Computed values

B1 lithium chloride
functional: r2SCAN+D3(BJ)-ATM
highest zone-centre vibration of the computed cell: 245.1 cm⁻¹

rock-salt boron nitride
functional: GFN1-xTB (tight binding)
highest zone-centre vibration of the computed cell: 842.2 cm⁻¹

Ag₄Pb₂HfSnSe₈ (C2, no. 5)
functional: SevenNet-l3i5 (machine-learned potential)
highest zone-centre vibration of the computed cell: 197.5 cm⁻¹
energy of mixing from Ag2PbSnSe4 and Ag2PbHfSe4 in the I-4 structure: -4.412 meV/atom

Bi₂SbAsS₄I₄ (Pm, no. 6)
functional: PET-OMat-S+D3(BJ) (machine-learned potential)
highest zone-centre vibration of the computed cell: 351.9 cm⁻¹

CsKAgInCl₆ (F-43m, no. 216)
functional: LDA
highest zone-centre vibration of the computed cell: 305.9 cm⁻¹

ZrO₂ (zirconium(IV) oxide) (P4₂/nmc, no. 137)
functional: SevenNet-0 (machine-learned potential)
highest zone-centre vibration of the computed cell: 663.7 cm⁻¹

Ba2Ca2HfTi3O12 (P-4)
functional: MACE-MPA-0 (machine-learned potential)
highest zone-centre vibration of the computed cell: 780.1 cm⁻¹

sulvanite-type Cu3TaS4 (P-43m)
functional: r²SCAN
highest zone-centre vibration of the computed cell: 420.3 cm⁻¹

CaCdSbI (Pmm2, no. 25)
functional: PET-OMat-S+D3(BJ) (machine-learned potential)
highest zone-centre vibration of the computed cell: 210.6 cm⁻¹

SiGeO4 (P1)
functional: GGA-PBEsol
highest zone-centre vibration of the computed cell: 1085 cm⁻¹
energy of mixing from SiO2 and GeO2 in the P1 structure: 10.24 meV/atom

Mn₆Fe₆Ga₂AsP (I-42m, no. 121)
functional: SevenNet-l3i5 (machine-learned potential)
highest zone-centre vibration of the computed cell: 293.8 cm⁻¹
energy of mixing from Mn3Fe3GaAs and Mn3Fe3GaP in the P-4m2 structure: 3.117 meV/atom

wurtzite aluminium arsenide (P6₃mc, no. 186)
functional: GGA-PBE
highest zone-centre vibration of the computed cell: 349.2 cm⁻¹